First-principles data

Compound  Space group  Theory  Energy of formation [eV per atom]  lab value
Mg3Pt5O12  Cmmm  DFT-r2SCAN  -1.33  -
Pd(BF4)F  P21  DFT-r2SCAN  -2.31  -
Mg2Fe2O5  Cmcm  r2SCAN+rVV10  -2.24  -
K2Si4O9  P63/m  DFT-r2SCAN  -2.86  K2Si4O9 (triclinic, P-1): formation enthalpy -4315.8 kJ/mol (298 K)
Fr5Co2O7  Fmmm  r2SCAN+U  -1.24  -
K2Pd3S4  Fddd  DFT-r2SCAN  -0.84  -
CaNiSn  P4/nmm  DFT-PBEsol  -0.50  -
CsRbPaF7  Cmme  r2SCAN+rVV10  -3.74  -
CaCuN  P42/mmc  r2SCANh  -0.66  -
KAgIrF7  C2/c  DFT-r2SCAN  -1.90  -
MoCoB  P-62m  DFT-r2SCAN  -0.30  -
NaRuIrO6  P312  DFT-r2SCAN  -1.07  -
Bi2AlS4Br  C2/m  HSE06+D3  -0.75  -
Rb3Pd2Sc3Se10  Cm  r2SCAN+rVV10  -1.31  -
BaCuInF7  C2/c  DFT-r2SCAN  -2.96  -
Ba2LuPaO6  R-3  DFT-r2SCAN  -3.65  -
Mg2ZnGa3  P63/mmc  DFT (LDA)  -0.10  -
SbSI  R-3m  rev-vdW-DF2  -0.29  SbSI (phase not stated): formation enthalpy -25.4 kcal/mol (vapour pressure measurement)
Lu2ReRu3Al2  Pn-3m  DFT-r2SCAN  -0.27  -
GdZr4C5  P4/nmm  DFT-r2SCAN  -0.77  -
CsTi2Cl7  P21/m  DFT-r2SCAN  -2.05  -
Ba2N  P-3m1  r2SCAN+rVV10  -0.64  -
Mn7O6F2  Imm2  r2SCAN+U  -2.08  -
LuCmO3  Cm  DFT-r2SCAN  -3.66  -